{"compound": "m-HfO2(001) surface hydroxylated with 7.6 bridge-bonded OH per nm²", "system": "reaction O-H* + ZnEt2 → O-ZnEt* + C2H6 (first ligand exchange), cell cross-section 1.06 nm² parallel to the surface", "method": "r²SCAN+rVV10", "length of the new Zn-O bond in the product [Å]": 2.01}